Task: estimate the r2SCAN with HSE06 band edges result for a P atom occupying a N lattice site in α-trisilicon tetranitride (6c Wyckoff site, 3 Si neighbors, mean distance 1.73 Å).
Answer: most positive stable charge state 2 e and q_min (lowest stable charge state) -2 e

Q: What does HSE06 on r2SCAN geometries give for Si (Fd-3m) with Sb on 3.12% of the Si sites (1.5×10²¹ cm⁻³) (periodic array of neutral dopants, at the undoped r2SCAN lattice, no spin-orbit coupling) (remark: this method missed its lab check)?
A: The calculated dopant-induced band-gap change ΔE_g between host-derived band edges is -0.075 eV.

Q: What does PBE0-D3(BJ)/SMD//B3LYP-D4 with no outer waters and a literature proton hydration energy give for the aqueous equilibrium [WO2(H3SiO4)(OH)(H2O)2] ⇌ [WO3(H3SiO4)]⁻ + 2 H2O + H⁺ (ligand, in any protonation state: silicate) (remark: the same calculation in ωB97M-V/SMD missed its lab check; the method's mean absolute error on like measurements is 4.1 log units)?
A: The ionisation constant pKa at 25 °C is 1.3.

Task: estimate the r2SCAN+SOC result for C49 TiSi2 in Cmcm (remark: not checked against measurements).
Answer: ballistic conductance per unit area across the (111) plane 0.374 ×10¹⁵ S/m² and ⟨G/A⟩ in the ballistic limit, averaged over all plane normals 0.329 ×10¹⁵ S/m²

Task: estimate the rev-vdW-DF2 result for BMe3 adsorbed on bare Ir(111) (not dissociated, surface concentration 0.98E14 cm-2) (remark: at best metastable, as a reacted form is lower in r2SCAN+rVV10).
Answer: shortest H-Ir bond length between adsorbate and surface 1.87 angstrom

Task: estimate the LDA on r2SCAN+rVV10 geometries result for an MFM capacitor at V = 0 (film: Pca21 Hf0.5Zr0.5O2 (001), both electrodes: Mo (110)) (monodomain layer 8 cation planes thick, ordered cation sublattice, abrupt junctions, bcc Mo strained to be commensurate with the layer, P measured from cubic fluorite, F-rich upper interface (1/2 extra per outermost cation), polarized away from it) (remark: not checked against measurements).
Answer: shift in the top-electrode electron injection barrier, referenced to the stoichiometric interface -0.21 eV

Q: What does r2SCAN+rVV10//rev-vdW-DF2 give for the reaction CCHCHCC* → CHCHC* + C2* on Mo(321) (remark: not checked against measurements)?
A: The ΔE of reaction with adsorbates at infinite separation is -0.33 eV.

Q: What does harmonic transition-state theory on rev-vdW-DF2 give for Cl atom transfer from adsorbed SiCl2I2 to the Si-terminated Mo3Si(110) surface, leaving SiClI2* (remark: this method missed its lab check on barriers; the barrier may be too low, as DFT didn't follow the whole path)?
A: The log₁₀ of the forward rate constant k_f (s⁻¹) at 200 °C is 8.4, the log₁₀ of the forward rate constant k_f (s⁻¹) at 300 °C is 9.1, the log₁₀ of the forward rate constant k_f (s⁻¹) at 400 °C is 9.6, the log10 of the reverse rate constant in s⁻¹ at 300 °C, per site at unit coverages is 5.3 and the log10 of the reaction probability per gas-surface collision at 300 °C is 0.0.

Q: What does harmonic transition-state theory on r2SCAN+rVV10//rev-vdW-DF2 give for cyclo[CH(SiI)CHCHCHCH]* → cyclo[CH(Si)CHCHCHCH]* + I* on δ-Ni2Si(100) with Ni termination, lattice axes ordered b < a < c (remark: the same calculation in rev-vdW-DF2 missed its lab check on barriers)?
A: The log₁₀ of the forward rate constant k_f (s⁻¹) at 200 °C is 10.1, the log₁₀ of the forward rate constant k_f (s⁻¹) at 300 °C is 10.5, the log₁₀ of the forward rate constant k_f (s⁻¹) at 400 °C is 10.8 and the log10 of the reverse rate constant in s⁻¹ at 300 °C, per site at unit coverages is 1.9.

Task: estimate the r2SCAN+rVV10//rev-vdW-DF2 result for SiBr2Cl2 adsorbed on the Si-terminated NbSi2(10-12) surface (remark: the same calculation in rev-vdW-DF2 missed its lab check on binding energies).
Answer: harmonic Gibbs free energy of adsorption at 10 Pa and 200 °C 0.83 eV, harmonic Gibbs free energy of adsorption at 10 Pa and 300 °C 1.09 eV and harmonic Gibbs free energy of adsorption at 10 Pa and 400 °C 1.34 eV

Task: estimate the LC-ωPBE-D3(BJ)/SMD//B3LYP-D4 result for aqueous Ge–H oxidation of germanium, modeled as a Ge(GeH3)F2-H cluster, with peracetic acid as the oxidant (3 extra explicit waters, c(etchant) = 1 mol/L, oxidation in one step) (remark: this method missed its lab check; the change with temperature is unreliable; B3LYP-D4 and ωB97M-V disagree, so the saddle may be misplaced; ωB97M-V's barriers for Ge and SiGe are far above those from measured etch rates).
Answer: log10(k_Eyring/s⁻¹) per bond at 80 °C with 1 mol/L etchant -12.5

Task: estimate the r2SCAN result for an In atom (neighbours O at 2.10, 2.12, 2.16, 2.19, 2.20 and 2.23 Å; nearest metal Ga at 2.92 Å; 4.33 Å from the defect) at an O vacancy (charge +1; the missing O was bonded to 1 In and 2 Ga; nearest metals In at 1.7 Å, Ga at 2.0 Å, Ga at 2.0 Å, Ga at 3.6 Å and Ga at 3.8 Å) in amorphous oxide with a metal composition of In:Ga:Zn = 1:2:1 (remark: not checked against measurements; a learned potential made the glass; this method's Ga and In couplings were 30 to 70% too small in two measured radicals; the isotropic part lacks core polarization; this form is never the stable one in HSE06).
Answer: ¹¹⁵In isotropic hyperfine coupling constant 58.3 MHz, smallest-magnitude principal value of the ¹¹⁵In hyperfine tensor 57.9 MHz, ¹¹⁵In hyperfine interaction along the principal axis of second-strongest coupling 58.3 MHz and ¹¹⁵In HFCC (largest-magnitude principal component) 58.8 MHz

Task: estimate the r2SCAN molecular dynamics result for one impact of a neutral 25 eV H atom on fluorinated monoclinic HfO2(-111), with 18.3 F per nm² (incident along the normal, aimed at a point 0.1 Å from the highest Hf atom, on a line that passes 0.54 Å from F 1.8 Å above the top and 0.10 Å from Hf at the top, slab at 0 K, depths below the host's highest atom, negative above it) (remark: one trajectory, not a mean).
Answer: PE gain (t = 5.9 fs) 3.67 eV, PE gain (t = 6.9 fs) 2.88 eV, PE gain (t = 7.9 fs) 11.68 eV, PE gain (t = 9 fs) 1.96 eV, PE gain (t = 11.9 fs) 0.19 eV and PE gain (t = 13.9 fs) 0.33 eV

Q: What does r2SCAN give for interstitial Au (Au_i) diffusion in zinc blende SiGe (an ordered alloy, path: the lowest for long-range travel, charge -1) (remark: a rival form or path lies close; it may have changed its form; not checked against measurements)?
A: The lowest migration barrier over all orientations under +2% biaxial strain in the (001) plane is 0.650 eV and the migration energy at +1% strain under uniaxial stress along [110], most favorable orientation is 0.644 eV.

Task: estimate the rev-vdW-DF2 result for the elementary step SiHF3* + * → SiHF2* + F* on Ru(0001) (remark: not checked against measurements).
Answer: ΔE of reaction with adsorbates at infinite separation -0.67 eV

Task: estimate the r2SCAN+rVV10 result for a free-standing (0001) film of 3 cation layers cut from wurtzite (P63mc) ZnO (2×2 cell, with 2 × (F⁻ added on the positive face and H⁺ added on the negative face) per 36 Å² cell) (remark: not checked against measurements).
Answer: percentage change from bulk in the separation of cation layers 1 and 2 (labelled from the positively polarised face) 0.0 % and percentage change from bulk in the separation of cation layers 2 and 3 (labelled from the positively polarised face) 0.3 %

Q: What does rev-vdW-DF2 give for AlH(CH3)Cl adsorbed on Al-terminated γ-TiAl(110)?
A: The intra-adsorbate Al–Cl bond length is 2.38 angstrom and the intra-adsorbate Al–H bond length is 1.80 angstrom.

Task: estimate the HSE06 result for substitutional defect F_Se in an unsupported GaSe sheet one monolayer thick (remark: a lower bound, as the guest's own compounds aren't counted; not checked against measurements).
Answer: formation energy at q = 0 under gallium-rich conditions with F2 gas as the fluorine source -2.06 eV and formation energy at q = 0 under selenium-rich conditions with F2 gas as the fluorine source -0.64 eV

Q: What does rev-vdW-DF2 on r2SCAN+rVV10 geometries give for one Fe atom on free-standing monolayer 1H-WSe2 with one Se vacancy in the upper face (remark: not checked against measurements; assumes that the spin changes freely)?
A: The top-to-bottom penetration barrier (E_b) from the as-landed adsorbed state is 2.78 eV and the ΔE‡ for upward passage through the sheet, relative to the landing site on the lower face is 0.41 eV.

Q: What does r2SCAN+rVV10 give for Zr-substituted wurtzite Al0.75Sc0.25N (cation-site fraction 6.25%) with compensating cation vacancies (cation-site fraction 2.08%) ((0001)-oriented film at -3% biaxial strain, single Al32Sc12Zr3N48 special quasirandom structure) (remark: not checked against measurements)?
A: The stiffened longitudinal acoustic velocity along c is 9.05 km/s.

Task: estimate the r2SCAN+rVV10 result for W(CO)6 adsorbed on pristine W(110) (A = 1.13 nm² per cell) (remark: the adsorbed molecule has a nearly broken bond).
Answer: closest C···W contact, C of the molecule to W of the surface 2.02 angstrom, closest O···W contact, O of the molecule to W of the surface 2.10 angstrom, minimum distance between tungsten atoms of the molecule and surface tungsten atoms 2.94 angstrom, maximum fractional increase in the molecule's W-C bond length upon adsorption 26 % and net Bader charge of the adsorbed molecule -3.45 e

Task: estimate the ωB97M-V//r2SCAN+rVV10 result for BF3 on AlN(0001) where each top Al atom carries either NH2 (three in four) or NH3 (one in four) (not dissociated, surface concentration 1.00E14 cm-2) (remark: not checked against measurements; the slab has an unscreened polarization field).
Answer: binding energy to the surface (negative if bound) -1.11 eV

Q: What does rev-vdW-DF2//r2SCAN+rVV10 give for the reaction O-H* + Ru(tmm)(CO)3 → O-Ru(CO)3(tmm·H)* (Ru(tmm)(CO)3 = tricarbonyl(trimethylenemethane)ruthenium) at a full inhibitor layer of ethanol (bound by EtOH + OH* → C2H5O* + H2O; 5.4 per nm²) on amorphous Al2O3 with 7.2 OH per nm² (1.11 nm² cell) (remark: not checked against measurements; from a constrained structure, not a true saddle; one patch of a glass that a learned potential made; the slab has a lower form)?
A: The energy of the transition state with respect to the separated reactants is 4.31 eV, the E_a from the adsorbed state is 4.78 eV and the transition-state destabilization by the inhibitor (positive if raised), inhibited minus uninhibited surface at their respective best sites is 3.61 eV.

Q: What does ωB97M-V//r2SCAN+rVV10 give for BCl3 on bare C-type (bixbyite) In2O3(111) (not dissociated, surface concentration 0.56E14 cm-2) (remark: not checked against measurements; at best metastable, as a reacted form is lower in r2SCAN+rVV10)?
A: The binding energy to the surface (negative if bound) is -2.67 eV.

Task: estimate the r2SCAN result for interstitial H in a stack of amorphous HfO2 between Ru(0001) electrodes (1.1 Å from the electrode's outer plane at interface 1, 10.5×10¹³ per cm²) (remark: one site in one model; only its sign was checked against measurements).
Answer: electron Schottky barrier shift (positive if the effective work function rises) 0.01 eV

Q: What does DD-RSH-CAM give for Na in an interstitial position in calcium difluoride in Fm-3m, #225 (remark: a lower state may be missing; the carriers may be the host's own; a further charge may be stable; this method missed its lab check)?
A: The most positive stable charge state is 1 e and the q_min (lowest stable charge state) is 0.00 e.

Q: What does harmonic transition-state theory on rev-vdW-DF2 give for the reaction SiCl2SiCl3* → SiCl3* + SiCl2* on Si-terminated CoSi2(111) (remark: this method missed its lab check on barriers)?
A: The log₁₀ of the forward rate constant k_f (s⁻¹) at 200 °C is 7.0, the log₁₀ of the forward rate constant k_f (s⁻¹) at 300 °C is 7.9, the log₁₀ of the forward rate constant k_f (s⁻¹) at 400 °C is 8.6 and the log10 of the reverse rate constant in s⁻¹ at 300 °C, per site at unit coverages is 1.5.

Q: What does PBEsol give for wurtzite-type Ga0.75Sc0.25N with yttrium substituted on 2.08% of the cation sites (zero pressure, one Ga35Sc12YN48 SQS) (remark: not checked against measurements)?
A: The stiffened longitudinal acoustic velocity along c is 7.05 km/s.

Q: What does r2SCAN give for an In atom (bonded to 6 O at 2.08 to 2.36 Å) in amorphous oxide with a metal composition of In:Ga:Zn = 3:1:2 (defect-free, melt-quenched sample 7) (remark: such values missed their lab check, which had only other elements; a learned potential made the glass; the sign means little, as η is near 1)?
A: The quadrupole coupling constant C_Q of ¹¹⁵In is -282 MHz and the asymmetry parameter η of the electric field gradient tensor is 0.95.

Task: estimate the HSE06-D3(BJ)//r2SCAN+rVV10 result for the reaction O-H* + O-Sn(NMe2)3* → (O)2Sn(NMe2)2* + HNMe2 (later ligand exchange; following O-H* + Sn(NMe2)4 → O-Sn(NMe2)3* + HNMe2; the grafted Sn is bonded to one O and one OH of the surface) on hydroxylated (010) surface of β-Ga2O3 with terminal and bridging OH densities of 5.8 and 5.8 nm⁻², respectively (A = 1.37 nm² per surface cell) (remark: not checked against measurements; the initial surface has a lower form).
Answer: energy of reaction to the separated products 0.84 eV, ΔE_rxn (separated products, best site found) -0.10 eV and reaction energy to the adsorbed products, before desorption -0.67 eV

Task: estimate the r2SCAN + dilute-defect thermodynamics result for Re2Al in I4/mmm, #139 (off-stoichiometric, +0.2 at.% Re) (remark: this method missed its lab check on diffusion in compounds).
Answer: effective activation energy for diffusion along c via the Re antisite-vacancy pair at 300 °C (formation + migration) 6.51 eV

Task: estimate the r2SCAN result for amorphous InGaZnO4 of low density (5.53 g/cm³) (remark: a learned potential made the glass; not checked against measurements).
Answer: ⟨m_e*⟩ 0.254 m0